orthorhombic TaNb2Mo3 (010) (Amm2, #38) (6.4-Å-thick slab) was studied in HSE06, where its workfunction equals 3.6 eV.

Within GFN1-xTB (tight binding), Sn3GeSi2 (I-4m2) is found to have a volume per atom of 28 Å³ per atom.

A Cd-on-Pd substitution in tetragonal CaPd4Sn2 (I4/mcm, #140) (substituted fraction x = 1/16) was studied in PBEsol, where its N(E) within ~0.4 eV of E_F equals 0.413 states/eV per atom.

Within r2SCAN, a neutral In-on-Ru antisite in LaRuIn5 (P4/mmm) (28-atom cell, from the pure elements) is found to have a formation enthalpy of 1.0 eV.

Within TM, a neutral O vacancy in Sr2OsO6 (P-3) (27-atom cell) is found to have a net μ_spin per cell of 2 μ_B and a maximum local spin moment of 0.549 μ_B.

Within r2SCAN, a neutral Y antisite on the La site (next to 8 La and 4 Y) in tetragonal MgLa2Y (P4mm, #99) (32-atom supercell, elemental reference states) is found to have a formation enthalpy of 0.1 eV.

monoclinic Cs2Tl3Cl5 (100) (C2/m, #12) (6.7-Å-thick slab) was studied in HSE06, where its surface energy σ equals 0.2 J/m^2.

Ruddlesden-Popper Rb3Cd2Cl7 was studied in r2SCAN+D4, where its volume per atom equals 30 Å³ per atom.

Within BEEF-vdW, rhombohedral Sc4RhPd2Au (R-3m, #166) is found to have a N(E) within ~0.2 eV of E_F of 0.684 states/eV per atom.

Within HSE06, rhombohedral Ba2PdSe (R-3m, #166) is found to have a calculated minimum direct band gap of 1.181 eV.

A neutral Ag antisite on the Ga site (site 1 of 2) in tetragonal Ag12Ga3Sn (P4/mmm, #123) (32-atom supercell, elemental reference states) was studied in BEEF-vdW (remark: doubtful: it includes the strain energy of another functional's geometry), where its formation enthalpy equals -0.1 eV.

Within r2SCAN+rVV10, tetragonal MnPdNiGa (100) (I-4m2, #119) (7.6-Å-thick slab) is found to have a N(E) within ~0.2 eV of E_F of 0.508 states/eV per atom, a near-E_F spin polarization of -11.54 % and a maximum local spin moment of 4.369 μ_B.

The (110) surface of PtNi2CuAl4 (P4mm) (10.3 Å film) was studied in r2SCAN+rVV10, where its workfunction equals 4.9 eV.

Within LDA, a (10-10) slab of BaRh2In (around 12 Å in thickness, indices relative to the ordered structure's axes, outermost Rh exchanged for Co) is found to have a total magnetic moment per atom of 0.2 Bohr magnetons per atom.

Within PBEsol+D3, a (100) film of HgZnS2 (about 10 Å thick (on the ordered crystal's own axes)) is found to have a calculated bandgap energy of 1.6 eV.

A Ge-on-Cu substitution in stannite Cu2CdSiTe4 (substituted fraction x = 1/8) was studied in HSE06, where its calculated widest gap in the density of states around E_F equals 0.683 eV and its calculated E_gap (HOMO-LUMO) equals 0.000 eV.

Within MACE-MPA-0 (machine-learned potential), tetragonal Ta2Pd18InGa3 (I4/mmm, #139) is found to have a C44 of 86.58 GPa, a highest zone-center phonon frequency of the computed cell of 233.1 1/cm, a ΔE_mix vs. I4/mmm TaPd9Ga2 and I4/mmm TaPd9In2 of 1.697 meV per atom, a Poisson's ratio (Voigt–Reuss–Hill average) of 0.325, a longitudinal wave velocity of the polycrystalline aggregate of 4.728 km/s and a transverse acoustic velocity v_T in polycrystalline form of 2.408 km/s.

Within PBEsol, monoclinic LiFeAl2O6 (010) (C2/m, #12) (12.6-Å-thick slab) (remark: not the ground state) is found to have an EA of 5.7 eV.

Within PBEsol, Ba4Ag2N (P21/m) is found to have a bulk modulus of 15 GPa.

A Mn-on-Co substitution (site 3 of 5) in monoclinic RuCo5Ni4 (Pm, #6) (Mn doping level: 10%) was studied in r2SCAN, where its cell parameter a equals 4.312 Å, its lattice parameter b equals 4.080 Å, its c-axis lattice parameter equals 6.683 Å, its average bond length at the dopant site (12 nearest neighbors) equals 2.526 Å and its lattice volume change on a per-atom basis equals 1.133 %.

orthorhombic Ti2VSi6 (C222, #21) was studied in PBEsol, where its N(E) within ~0.2 eV of E_F equals 0.342 states/eV per atom, its G_H equals 140.4 GPa, its VRH Young's modulus equals 327.9 GPa, its Poisson's ratio (Voigt–Reuss–Hill average) equals 0.168, its longitudinal wave velocity of the polycrystalline aggregate equals 8.982 km/s and its transverse acoustic velocity v_T in polycrystalline form equals 5.673 km/s.

TiCr6P4 (P-6m2) was studied in LDA, where its N(E) within ~0.4 eV of E_F equals 1.040 states/eV per atom.

trigonal RbHgTlCl6 (11-20) (P312, #149) (3.4-Å-thick slab) was studied in r2SCAN, where its valence band maximum below the vacuum level equals 7.5 eV.

Within r2SCAN, tetragonal LiAg2SbS4 (I-4, #82) is found to have a cell parameter a of 5.777 Å and a c-axis lattice parameter of 11.17 Å.

Ga8TaTe7 (Pm) (middle pair) was studied in HSE06+D3(BJ) (remark: doubtful: it includes the strain energy of another functional's geometry), where its defect–defect interaction energy (negative if attractive) equals -1.012 eV.

monoclinic Sc2Pt4Zn3 (C2/m, #12) was studied in vdW-DF2, where its calculated bandgap energy equals 0.0 eV.

Within PBEsol, a neutral Gd vacancy in cubic GdNi2 (Fd-3m, #227) (24-atom supercell) is found to have a N(E) within ~0.4 eV of E_F of 0.824 states/eV per atom, a near-E_F spin polarization of 4.44 %, a net μ_spin per cell of 49.4 μ_B and a maximum local spin moment of 6.992 μ_B.

tetragonal Ag5Ga4 (110) (I4/mmm, #139) (21.0-Å-thick slab) was studied in HSE06, where its calculated bandgap energy equals 0.0 eV.

orthorhombic Fe4Co4Pt (Imm2, #44) was studied in PBEsol, where its total magnetic moment per atom equals 1.9 Bohr magnetons per atom.

Within PBEsol, InCuHfS3 (P21/m) is found to have a formation energy from the elements of -1.0 eV atom⁻¹.

Within r2SCAN, a neutral N vacancy (next to 3 Hf and 3 Zr) in rhombohedral Hf3Zr4VN8 (R-3m, #166) (32-atom supercell) is found to have a mean radial displacement of the defect's first coordination shell (positive outward) of 0.035 Å and a largest displacement of a host atom of 0.039 Å.

Within r2SCAN, a Sn-on-P substitution (site 1 of 5) in trigonal Ga5AlP5As (P3m1, #156) (substituted fraction x = 1/15) is found to have a cell parameter a of 3.888 Å, a c-axis lattice parameter of 19.36 Å, an average bond length at the dopant site (4 nearest neighbors) of 2.563 Å and a lattice volume change on a per-atom basis of 2.023 %.